Simulation summary

We ran MACE-MPA-0 (machine-learned potential) on the (100) surface of TiNbO4 (Cmmm) (13.2 Å film) and found that its surface energy is 0.52 J/m2.
We ran DFT (LDA) on cubic KBH4 (F-43m) and found that its theoretical band gap is 5.41 eV.
When Fe_Pt (site 1 of 5) in ordered PtS1.4Se0.6 (#156) (with 20% iron) is calculated with DFT (LDA) (remark: doubtful: the cell isn't fully relaxed), the density of states within about 0.4 eV of the Fermi level is 0.369 states/eV per atom, the net spin moment of the cell is 0.000 μB and the largest spin moment on one atom is 0.000 μB.
We ran PET-OMat-S+D3(BJ) (machine-learned potential) on ordered Sn0.75Ge0.25S2 (#121) and found that its formation energy is -0.43 eV/atom.
We ran DFT-PBE on CoCuSi2 (#31) and found that its density of states within about 0.2 eV of the Fermi level is 0.389 states/eV per atom.
When a (1 0 0)-oriented PdNiGe2 surface (#31) (3.6 Å thick film) is calculated with DFT-PBE, the density of states within about 0.4 eV of the Fermi level is 0.635 states/eV per atom.
We ran DFT-PBEsol on P_O (site 1 of 2) in ordered Sn0.5Si0.5O2 (#20) (substituted fraction x = 1/16) and found that its net spin moment of the cell is 1 μB and its largest spin moment on one atom is 0.377 μB.
We ran MACE-MPA-0 (machine-learned potential) on RhCoAl2 (#123) and found that its volume is 12.6 Å³/atom.